Simulation summary

Y4TaN5 (I4, tetragonal), (110) slab, 5.3 Å film by HSE06 hybrid DFT => work function 2.4 eV
GaAl6P4As3 (R3m, rhombohedral), neutral Ga on the P site (site 4 of 4), 42-atom cell by SOGGA (remark: doubtful: the moment doesn't fit the electron count, so bands are partly filled on this k-mesh) => net spin moment of the cell 1.75 μB, largest spin moment on one atom 0.290 μB
Ga3Al4P2As5 (I-4m2) by r2SCAN meta-GGA => lattice constant a 3.971 Å, lattice constant c 39.28 Å
CdGa4Sb4S (R3m) by r2SCAN meta-GGA => electron effective mass 0.04 electron masses
PtCu6 (I4/mmm, tetragonal), neutral C at an interstitial site, 35-atom cell, Pt-rich by PET-OMat-S (machine-learned potential) => formation energy 2.0 eV
La3AuAg3 (Imm2), (010) surface, 9.4 Å film by DFT (PBEsol) => surface energy 1.1 J/m²
Yb2Pd3Ir (R-3m, rhombohedral) by HSE06 hybrid DFT (remark: 4f levels left out) => computed band gap 0.0 eV
vacancy-ordered double perovskite Rb2HfCl6 (Fm-3m, cubic), neutral interstitial Hf, 36-atom cell, from the pure elements by MACE-MPA-0 (machine-learned potential) => formation energy 4.9 eV
NaN3 (R-3m) by HSE12s => computed smallest direct gap 6.030 eV
SrH4N2 (I41/amd, tetragonal), (001) slab, 10.9 Å film by r2SCAN meta-GGA => ionization energy 4.0 eV
ordered LaP0.8Sb0.2 (C2/m, monoclinic), (100) slab, 6.2 Å film by DFT (PBEsol) => surface energy 1.5 J/m²
Pd6Ag5Bi (Cmmm), (010) surface, 6.2 Å film by DFT (PBEsol) => computed band gap 0.0 eV